Task: estimate the r2SCAN result for orthorhombic NaLaC2O6 (space group Pmc21, #26).
Answer: unit-cell parameter a 5.171 Å, unit-cell parameter b 6.438 Å and c-axis lattice parameter 7.190 Å

Q: What does r2SCAN give for triclinic Sr3CuSn3 (space group P-1, #2)?
A: The unit-cell parameter a is 4.866 Å, the unit-cell parameter b is 6.361 Å and the c-axis lattice parameter is 15.09 Å.

Task: estimate the r2SCAN result for substitutional Pb on the Sn site in hexagonal Zr5Sn3C (space group P63/mcm, #193) (1 of 12 replaced).
Answer: unit-cell parameter a 8.490 Å, c-axis lattice parameter 5.857 Å, mean distance between the dopant and its 13 nearest neighbours 3.232 Å and ΔV_atom/V_atom 0.310 %

Q: What does r2SCAN give for substitutional Cu on the Fe site (site 2 of 2) in rhombohedral Mn3Fe4 (space group R3, #146) (1 of 20 replaced) (remark: doubtful)?
A: The unit-cell parameter a is 11.07 Å, the c-axis lattice parameter is 2.549 Å, the mean distance between the dopant and its 8 nearest neighbours is 2.575 Å and the ΔV_atom/V_atom is 15.03 %.

Task: estimate the r2SCAN result for substitutional K on the La site (12-fold site) in tetragonal La5Ag2Sn (space group I4/mcm, #140) (1 of 20 replaced).
Answer: unit-cell parameter a 8.591 Å, c-axis lattice parameter 13.65 Å, mean distance between the dopant and its 12 nearest neighbours 3.686 Å and ΔV_atom/V_atom 0.540 %

Q: What does r2SCAN give for orthorhombic Ta5Ru6Ni (space group Immm, #71)?
A: The unit-cell parameter a is 4.292 Å, the unit-cell parameter b is 6.617 Å and the c-axis lattice parameter is 12.85 Å.

Q: What does PBEsol give for Al substituting for Fe (site 1 of 4) in Fe2Co3 (space group P3m1) (6.25% Al) (remark: doubtful)?
A: The unit-cell parameter a is 2.452 Å, the c-axis lattice parameter is 19.88 Å, the mean distance between the dopant and its 12 nearest neighbours is 2.483 Å and the ΔV_atom/V_atom is 1.063 %.

Task: estimate the r2SCAN result for substitutional Bi on the Sn site (site 1 of 2) in tetragonal Pd12AgSn3 (space group P4/mmm, #123) (1 of 6 replaced).
Answer: unit-cell parameter a 4.017 Å, c-axis lattice parameter 15.90 Å, mean distance between the dopant and its 12 nearest neighbours 2.868 Å and ΔV_atom/V_atom 0.922 %

Task: estimate the r2SCAN result for trigonal Rh2Al3 (space group P-3m1, #164).
Answer: unit-cell parameter a 4.160 Å and c-axis lattice parameter 5.094 Å

Q: What does r2SCAN give for substitutional F on the O site (site 3 of 3) in rhombohedral CuInO3 (space group R3m, #160) (1 of 21 replaced)?
A: The unit-cell parameter a is 3.393 Å, the c-axis lattice parameter is 17.09 Å, the mean separation between the doped site and its nearest neighbour (NN) is 2.160 Å and the ΔV_atom/V_atom is 0.860 %.

Q: What does r2SCAN give for Mg substituting for Sc (3-fold site) in Sc3P (space group Pnma) (1 in 24)?
A: The unit-cell parameter a is 6.788 Å, the unit-cell parameter b is 8.447 Å, the c-axis lattice parameter is 5.747 Å and the ΔV_atom/V_atom is -0.228 %.

Task: estimate the PBEsol result for NaSnF2Cl (space group P21/m).
Answer: unit-cell parameter a 6.193 Å, unit-cell parameter b 3.966 Å, c-axis lattice parameter 7.888 Å, crystal density 3.758 g cm⁻³, average nearest-neighbor distance 2.311 Å and lattice angle β of the conventional cell 101.1 °

Q: What does r2SCAN+D3(BJ) give for Br substituting for S (site 4 of 7) in TaW3S7Te (space group P3m1) (1 in 28)?
A: The unit-cell parameter a is 3.255 Å, the c-axis lattice parameter is 25.19 Å, the mean distance between the dopant and its 3 nearest neighbours is 2.640 Å and the ΔV_atom/V_atom is 0.602 %.

Q: What does PBEsol give for a slab cut parallel to the (110) plane of Hf3RuPd2 (film thickness ~9 Å)?
A: The unit-cell parameter a is 4.513 Å, the unit-cell parameter b is 10.20 Å, the average nearest-neighbor distance is 2.708 Å and the thickness d from the bottommost to the topmost atom is 6.975 Å.

Task: estimate the r2SCAN result for tetragonal ordered Cs1.5Rb0.5Te (space group P-4m2, #115).
Answer: unit-cell parameter a 6.273 Å and c-axis lattice parameter 8.867 Å

Q: What does r2SCAN give for orthorhombic Au2Ag3 (space group Immm, #71)?
A: The unit-cell parameter a is 2.906 Å, the unit-cell parameter b is 4.123 Å, the c-axis lattice parameter is 14.52 Å, the crystal density is 13.70 g cm⁻³, the average nearest-neighbor distance is 2.895 Å and the shortest interatomic distance is 2.893 Å.

Task: estimate the r2SCAN result for Ti5MnPt6 (space group Immm).
Answer: unit-cell parameter a 3.994 Å, unit-cell parameter b 7.647 Å, c-axis lattice parameter 11.98 Å, crystal density 13.29 g cm⁻³, average nearest-neighbor distance 2.745 Å and shortest interatomic distance 2.734 Å

Q: What does r2SCAN+D3(BJ) give for LiH3NI (space group P21)?
A: The unit-cell parameter a is 4.515 Å, the unit-cell parameter b is 5.907 Å and the c-axis lattice parameter is 7.438 Å.

Task: estimate the PBEsol result for Cd substituting for Fe in Co2FeSi (space group Fm-3m) (1 in 8).
Answer: unit-cell parameter a 5.589 Å, mean distance between the dopant and its 8 nearest neighbours 2.520 Å and ΔV_atom/V_atom 2.095 %

Task: estimate the r2SCAN result for orthorhombic ordered Cd0.6Hg0.4S0.8Te0.2 (space group Imm2, #44).
Answer: unit-cell parameter a 4.288 Å, unit-cell parameter b 4.291 Å and c-axis lattice parameter 29.77 Å

Task: estimate the PBEsol result for monoclinic Ag3Zn2F8 (space group C2/m, #12).
Answer: unit-cell parameter a 12.02 Å, unit-cell parameter b 6.370 Å, c-axis lattice parameter 5.256 Å, crystal density 5.381 g cm⁻³, average nearest-neighbor distance 2.064 Å and lattice angle β of the conventional cell 111.5 °

Task: estimate the r2SCAN result for substitutional Ge on the Sb site (site 2 of 2) in orthorhombic ordered In0.5Ga0.5As0.625Sb0.375 (space group Amm2, #38) (1 of 6 replaced).
Answer: unit-cell parameter a 4.216 Å, unit-cell parameter b 8.518 Å, c-axis lattice parameter 24.44 Å, mean distance between the dopant and its 4 nearest neighbours 2.529 Å and ΔV_atom/V_atom -1.604 %

Task: estimate the PBEsol result for Ge substituting for P in BaNi2P2O8 (space group R-3) (1 in 8) (remark: not the ground state).
Answer: unit-cell parameter a 4.785 Å, c-axis lattice parameter 23.35 Å, mean distance between the dopant and its 4 nearest neighbours 1.772 Å and ΔV_atom/V_atom 1.106 %

Task: estimate the r2SCAN result for trigonal BaOsFeO6 (space group P312, #149).
Answer: unit-cell parameter a 5.104 Å, c-axis lattice parameter 5.648 Å, crystal density 6.247 g cm⁻³, average nearest-neighbor distance 1.961 Å and shortest interatomic distance 1.866 Å